Calculated properties

Calculations on orthorhombic Ga2Ba3Ge2 (Immm, orthorhombic) (-2.4% biaxial strain in the (001) plane) with PBEsol yield a volume of 29.4 Å³/atom. Calculations on monoclinic Ga3In5P4As4 (Cm, monoclinic) (+0.5% biaxial strain in the (010) plane) with r2SCAN yield a volume of 25.0 Å³/atom. Calculations on cubic InSrBaSbO6 (F-43m, cubic) with r2SCAN yield a volume of 13.9 Å³/atom. Calculations on monoclinic Sc4AsS4 (C2/m, monoclinic) with MACE-MPA-0 (machine-learned potential) yield a volume of 20.6 Å³/atom.